PBEsol on rescaled r2SCAN geometries predicts that F bound to the Ni vacancy in Al$_{3}$Ni$_{2}$ [P-3m1, trigonal] (relative to the defect-free crystal, F adjacent to 2 Al, HF as F source and H$_{2}$ as by-product, pure Ni as reservoir for the removed Ni) (remark: not checked against measurements) has a solution energy E$_{sol}$ excluding zero-point energy of 1.52 eV and a dissolution energy with r2SCAN zero-point correction of 1.46 eV. B3LYP-D4/C-PCM gives the intermediate in the aqueous cleavage of the Hf-N bond of HfF3-NH2 (a cluster model of the oxidised surface of a nitride of Hf) by HF with H3O⁺ (3 further explicit waters, etchant at 1 mol/L, its parts already together, a path on which the metal first binds the new group; at this point: with the bond whole and a new group other than water on the metal) a length of the Hf–N bond to the leaving group of 2.347 Å, a new Hf–O bond length of 2.228 Å and an angle between the newly formed bond and the leaving-group bond of 87 °. LAK on r2SCAN geometries predicts that an O atom (bonded to 1 In, 1 Ga and 2 Zn; 3.54 Å from the defect) at interstitial H (charge -1; as a hydroxyl; nearest metals In at 2.7 Å, Zn at 2.7 Å, Zn at 2.7 Å, Ga at 2.9 Å and Zn at 3.0 Å) in amorphous mixed oxide of indium, gallium and zinc in the atomic proportions 2:1:2 (remark: such values missed their lab check; a learned potential made the glass; metals trap two of the electrons, and in HSE06 such forms are almost never as stable as charge +1; includes a lasting rearrangement of the glass) has a ¹⁷O NMR quadrupolar coupling parameter C_Q of -2.57 MHz. r2SCAN-D4//ωB97X-D3(BJ) predicts that the gas-phase dissociative electron attachment e⁻ + IrCp(vtms) → Ir(vtms) + Cp⁻ (vtms: vinyltrimethylsilane) (remark: not checked against measurements) has a thermodynamic energy threshold E$_{thr}$ at 0 K of 2.46 eV. RPBE on r2SCAN geometries gives Mo diffusing by the vacancy mechanism in iridium(IV) oxide [P4$_{2}$/mnm, tetragonal] (substituting for Ir, as a complex with a vacant Ir site) (remark: not checked against measurements; a lower path may be missing; activation energies built on it missed their lab check) an activation energy for migration in three dimensions of 4.83 eV and an energy of the highest solute–vacancy exchange transition state above the lowest-energy solute–vacancy pair of 4.43 eV. r2SCAN predicts that an O atom (bonded to 1 In, 1 Ga and 1 Zn; 2.38 Å from the defect) at an O vacancy with one H 2.5 Å away (charge -1; as H on metal; the missing O was bonded to 2 In, 1 Ga and 1 Zn; the metals nearest to the vacant site are In at 1.6 Å, Ga at 1.7 Å, Zn at 2.3 Å, In at 2.6 Å and In at 3.5 Å) in amorphous mixed oxide of indium, gallium and zinc in the atomic proportions 2:3:1 (remark: such values missed their lab check; a learned potential made the glass; metals trap two of the electrons, and in HSE06 such forms are almost never as stable as charge +1) has a ¹⁷O NMR quadrupolar coupling parameter C_Q of 5.01 MHz and an electric field gradient asymmetry parameter of 0.71. HSE06-D3(BJ)//r2SCAN+rVV10 gives the etch step *GaF + HF(g) → *GaF-F + H (on 1 O), where F is shared with In (HF splitting its H-F bond; once the site has reacted with 1 HF) on bare amorphous InGaZnO4 (at a site with one Ga that starts bonded to O at 1.87, O at 1.89, O at 1.90, O at 1.94 and F at 2.20 Å, 1.16 nm² cell) (remark: not checked against measurements; one patch of a glass that a learned potential made; the product is barely a minimum; the reference surface relaxed to a lower form) a ΔE$_{rxn}$ from isolated reactants to product of -0.89 eV. rev-vdW-DF2 gives the reaction Mo((CH$_{3}$)$_{3}$CN)2(N(CH$_{3}$)$_{2}$)2* → Mo((CH$_{3}$)$_{3}$CN)(N(CH$_{3}$)$_{2}$)2* + (CH$_{3}$)$_{3}$CN* on Mo(321) precovered with 5.4 Al per nm² (surface cell area 1.67 nm²) a stretched Mo-N bond length in the TS geometry (bond breaking) of 2.30 Å, a ν‡ (magnitude of the imaginary frequency, fixed slab) of 25 1/cm, a Bader charge on the adsorbate in the transition state (net) of -2.16 e and a zero-point energy correction to the forward activation energy of -0.13 eV.